Computed values

Experimentally, unstrained CsPbI3 (phase not stated) has a refractive index of 2.46 (at 435 nm). We ran r2SCAN on CsPbI3 (space group Cmcm) (+1.6% biaxial strain in the (001) plane) and found that its E_onset (α = 10 μm⁻¹) is 3.038 eV, its R(589 nm) is 16.64 %, its real part of the complex refractive index at 589 nm is 2.378, its extinction coefficient k at 589 nm is 0.000, its real part of the complex refractive index at 193 nm is 1.802 and its extinction coefficient k at 193 nm is 0.607.

We ran TASK on InS (space group Pnnm) ([010], [100] shear strain component = +1.12%) and found that its E_onset (α = 10 μm⁻¹) is 2.856 eV, its R(589 nm) is 22.67 %, its real part of the complex refractive index at 589 nm is 2.818, its extinction coefficient k at 589 nm is 0.000, its real part of the complex refractive index at 193 nm is 2.087 and its extinction coefficient k at 193 nm is 1.773.

We ran DD-r²SCANH on NaLiRaSnSe₄ (space group I4̄) ((001) biaxial strain, ε = -0.8%) and found that its E_onset (α = 10 μm⁻¹) is 4.037 eV, its R(589 nm) is 15.02 %, its real part of the complex refractive index at 589 nm is 2.266, its extinction coefficient k at 589 nm is 0.000, its real part of the complex refractive index at 193 nm is 2.671 and its extinction coefficient k at 193 nm is 1.722.

When MgCdZnSe₃ (space group P6₃mc) (P = 6 GPa) is calculated with evGW0@r²SCAN, the E_onset (α = 10 μm⁻¹) is 4.156 eV, the R(589 nm) is 16.56 %, the real part of the complex refractive index at 589 nm is 2.372, the extinction coefficient k at 589 nm is 0.000, the real part of the complex refractive index at 193 nm is 2.779 and the extinction coefficient k at 193 nm is 1.532.

When TiGeO4 (space group I-4) (on the lattice of SiGeO4) is calculated with PBEsol, the E_onset (α = 10 μm⁻¹) is 4.758 eV, the extinction coefficient k at 589 nm is 0.000, the real part of the complex refractive index at 193 nm is 2.599 and the extinction coefficient k at 193 nm is 1.099.

When BaHfSb₂O₈ (space group P3̄m1) is calculated with DD-RSH-CAM, the E_onset (α = 10 μm⁻¹) is 6.939 eV, the R(589 nm) is 6.459 %, the real part of the complex refractive index at 589 nm is 1.681, the extinction coefficient k at 589 nm is 0.000, the real part of the complex refractive index at 193 nm is 1.977 and the extinction coefficient k at 193 nm is 0.045.

We ran SOGGA11-X on orthorhombic CsPbBr₃ (-2.4% [010] uniaxial strain) and found that its E_onset (α = 10 μm⁻¹) is 6.143 eV, its R(589 nm) is 9.168 %, its real part of the complex refractive index at 589 nm is 1.869, its extinction coefficient k at 589 nm is 0.000, its real part of the complex refractive index at 193 nm is 2.899 and its extinction coefficient k at 193 nm is 0.547.

When Mg₂Ta₂O₇ (space group C2/m) (-1.5% [100] uniaxial strain) is calculated with r2SCAN, the E_onset (α = 10 μm⁻¹) is 5.076 eV, the R(589 nm) is 10.17 %, the real part of the complex refractive index at 589 nm is 1.936, the extinction coefficient k at 589 nm is 0.000, the real part of the complex refractive index at 193 nm is 2.261 and the extinction coefficient k at 193 nm is 0.527.

When Bi₃O₄At (space group P4/mmm) is calculated with LC-ωPBE, the E_onset (α = 10 μm⁻¹) is 6.827 eV, the R(589 nm) is 12.61 %, the real part of the complex refractive index at 589 nm is 2.101, the extinction coefficient k at 589 nm is 0.000, the real part of the complex refractive index at 193 nm is 2.570 and the extinction coefficient k at 193 nm is 0.000.

In the lab, HgSe (F-43m) shows a refractive index of 3.46 (at 589 nm). When cinnabar-type HgSe is calculated with HSE06+D3(BJ), the E_onset (α = 10 μm⁻¹) is 2.667 eV, the R(589 nm) is 31.37 %, the real part of the complex refractive index at 589 nm is 3.541, the extinction coefficient k at 589 nm is 0.133, the real part of the complex refractive index at 193 nm is 1.232 and the extinction coefficient k at 193 nm is 2.075.

We ran HSE06 on ScAl6GaN8 (space group P3m1) and found that its E_onset (α = 10 μm⁻¹) is 5.050 eV, its R(589 nm) is 12.88 %, its real part of the complex refractive index at 589 nm is 2.119, its extinction coefficient k at 589 nm is 0.000, its real part of the complex refractive index at 193 nm is 2.643 and its extinction coefficient k at 193 nm is 0.478.

When Ga₂AlB₂N₅ (space group Imm2) ([010], [001] shear strain component = +5.4%) is calculated with PBEsol, the E_onset (α = 10 μm⁻¹) is 4.366 eV, the R(589 nm) is 17.24 %, the real part of the complex refractive index at 589 nm is 2.420, the extinction coefficient k at 589 nm is 0.000, the real part of the complex refractive index at 193 nm is 3.009 and the extinction coefficient k at 193 nm is 0.844.

We ran HSE06 on PbHgZn₂Te₄ (space group P3m1) and found that its E_onset (α = 10 μm⁻¹) is 1.931 eV, its R(589 nm) is 29.60 %, its real part of the complex refractive index at 589 nm is 3.214, its extinction coefficient k at 589 nm is 0.709, its real part of the complex refractive index at 193 nm is 1.698 and its extinction coefficient k at 193 nm is 2.032.

We ran revTPSS on KAlSe₂ (space group I4/mcm) ((001) biaxial strain, ε = +1.2%) and found that its E_onset (α = 10 μm⁻¹) is 4.009 eV, its R(589 nm) is 16.99 %, its real part of the complex refractive index at 589 nm is 2.403, its extinction coefficient k at 589 nm is 0.000, its real part of the complex refractive index at 193 nm is 2.020 and its extinction coefficient k at 193 nm is 2.078.

When La₂PbI₂ (space group R3̄m) (biaxially strained by +1% in the (001) plane, cell otherwise fixed) is calculated with HSE06+D3, the E_onset (α = 10 μm⁻¹) is 1.131 eV, the R(589 nm) is 24.19 %, the real part of the complex refractive index at 589 nm is 2.416, the extinction coefficient k at 589 nm is 1.038, the real part of the complex refractive index at 193 nm is 1.633 and the extinction coefficient k at 193 nm is 1.881.

We ran PBEsol on In₃AsS₃ (space group Cm) and found that its E_onset (α = 10 μm⁻¹) is 2.157 eV, its R(589 nm) is 28.04 %, its real part of the complex refractive index at 589 nm is 3.185, its extinction coefficient k at 589 nm is 0.435, its real part of the complex refractive index at 193 nm is 1.671 and its extinction coefficient k at 193 nm is 1.943.

When PdGeS (space group Pca21) (+1.5% biaxial strain in the (010) plane) is calculated with PBEsol, the E_onset (α = 10 μm⁻¹) is 0.850 eV, the R(589 nm) is 55.99 %, the real part of the complex refractive index at 589 nm is 4.588, the extinction coefficient k at 589 nm is 3.236, the real part of the complex refractive index at 193 nm is 1.439 and the extinction coefficient k at 193 nm is 1.695.

We ran GW (G0W0@r²SCAN) on RbScGaF7 (space group Immm) and found that its E_onset (α = 10 μm⁻¹) is 10.44 eV, its R(589 nm) is 3.206 %, its real part of the complex refractive index at 589 nm is 1.436, its extinction coefficient k at 589 nm is 0.000, its real part of the complex refractive index at 193 nm is 1.501 and its extinction coefficient k at 193 nm is 0.000.

When Bi₂Ge₂S₇ (space group C2/m) is calculated with PBEsol, the E_onset (α = 10 μm⁻¹) is 1.233 eV, the R(589 nm) is 38.58 %, the real part of the complex refractive index at 589 nm is 3.679, the extinction coefficient k at 589 nm is 1.438, the real part of the complex refractive index at 193 nm is 1.534 and the extinction coefficient k at 193 nm is 1.683.

When SO₃ (space group P2₁/c) ((001) biaxial strain, ε = +3%) is calculated with rev-vdW-DF2, the E_onset (α = 10 μm⁻¹) is 5.872 eV, the R(589 nm) is 7.654 %, the real part of the complex refractive index at 589 nm is 1.765, the extinction coefficient k at 589 nm is 0.000, the real part of the complex refractive index at 193 nm is 2.428 and the extinction coefficient k at 193 nm is 0.399.

When Sr₂Y₂O₅ (space group P4/mmm) is calculated with HSE06, the E_onset (α = 10 μm⁻¹) is 5.433 eV, the R(589 nm) is 9.924 %, the real part of the complex refractive index at 589 nm is 1.920, the extinction coefficient k at 589 nm is 0.000, the real part of the complex refractive index at 193 nm is 2.546 and the extinction coefficient k at 193 nm is 0.676.

When Pb₂CaB₆O₁₂ (space group R3̄) is calculated with HSE06, the E_onset (α = 10 μm⁻¹) is 6.291 eV, the R(589 nm) is 6.976 %, the real part of the complex refractive index at 589 nm is 1.718, the extinction coefficient k at 589 nm is 0.000, the real part of the complex refractive index at 193 nm is 2.415 and the extinction coefficient k at 193 nm is 0.307.

When K2CdGeSe4 (space group I-4) is calculated with HSE06, the E_onset (α = 10 μm⁻¹) is 3.363 eV, the R(589 nm) is 15.80 %, the real part of the complex refractive index at 589 nm is 2.319, the extinction coefficient k at 589 nm is 0.000, the real part of the complex refractive index at 193 nm is 2.282 and the extinction coefficient k at 193 nm is 1.535.

We ran PBEsol on BeAg2GeS4 (space group I-4) and found that its E_onset (α = 10 μm⁻¹) is 2.131 eV, its R(589 nm) is 33.19 %, its real part of the complex refractive index at 589 nm is 3.676, its real part of the complex refractive index at 193 nm is 2.297 and its extinction coefficient k at 193 nm is 1.756.

When unstrained KNbO3 (Amm2) is measured, the refractive index is 2.21 (single crystal). When cubic KNbO₃ (+1% [001] uniaxial strain) is calculated with r2SCAN, the E_onset (α = 10 μm⁻¹) is 2.802 eV, the R(589 nm) is 20.30 %, the real part of the complex refractive index at 589 nm is 2.640, the extinction coefficient k at 589 nm is 0.000 and the real part of the complex refractive index at 193 nm is 1.572.

We ran PBEsol on Y4C3 (space group I-43d) (at 1.5 GPa) and found that its E_onset (α = 10 μm⁻¹) is 1.267 eV, its R(589 nm) is 47.55 %, its real part of the complex refractive index at 589 nm is 3.854, its extinction coefficient k at 589 nm is 2.415, its real part of the complex refractive index at 193 nm is 1.962 and its extinction coefficient k at 193 nm is 1.923.

When Ca₃In₃Sn₂VO₁₄ (space group P321) is calculated with HSE06, the E_onset (α = 10 μm⁻¹) is 3.361 eV, the R(589 nm) is 11.70 %, the real part of the complex refractive index at 589 nm is 2.040, the real part of the complex refractive index at 193 nm is 1.988 and the extinction coefficient k at 193 nm is 0.822.

When MoSe2 (2H, P63/mmc) is measured, the refractive index is 4.93 (at 590 nm, Kramers-Kronig reflectivity). We ran rev-vdW-DF2 on MoSe2 (space group P-6m2) and found that its E_onset (α = 10 μm⁻¹) is 1.694 eV, its R(589 nm) is 46.59 %, its real part of the complex refractive index at 589 nm is 4.924, its extinction coefficient k at 589 nm is 1.335, its real part of the complex refractive index at 193 nm is 1.145 and its extinction coefficient k at 193 nm is 1.793.

We ran GW (G0W0@HSE06) on K₃Ag₃SbAs (space group R3m) (P = 1.5 GPa) and found that its E_onset (α = 10 μm⁻¹) is 2.355 eV, its R(589 nm) is 31.01 %, its real part of the complex refractive index at 589 nm is 3.478, its extinction coefficient k at 589 nm is 0.337, its real part of the complex refractive index at 193 nm is 1.047 and its extinction coefficient k at 193 nm is 1.513.

When Zn₃HgSe₂Te₂ (space group Amm2) (keeping the Cd₃HgSe₂Te₂ lattice) is calculated with HSE06, the E_onset (α = 10 μm⁻¹) is 2.360 eV, the R(589 nm) is 25.11 %, the real part of the complex refractive index at 589 nm is 2.970, the extinction coefficient k at 589 nm is 0.320, the real part of the complex refractive index at 193 nm is 1.797 and the extinction coefficient k at 193 nm is 1.552.

We ran HSE06 on Al₆NP₄As (space group P3m1) (P = 2 GPa) and found that its E_onset (α = 10 μm⁻¹) is 4.221 eV, its R(589 nm) is 22.54 %, its real part of the complex refractive index at 589 nm is 2.807, its extinction coefficient k at 589 nm is 0.051, its real part of the complex refractive index at 193 nm is 2.351 and its extinction coefficient k at 193 nm is 3.039.

When Mg₂SnSiN₄ (space group I4̄2m) (uniaxially strained by +1% along [001], zero transverse strain) is calculated with HSE06, the E_onset (α = 10 μm⁻¹) is 4.680 eV, the R(589 nm) is 13.47 %, the real part of the complex refractive index at 589 nm is 2.160, the extinction coefficient k at 589 nm is 0.000, the real part of the complex refractive index at 193 nm is 2.436 and the extinction coefficient k at 193 nm is 1.060.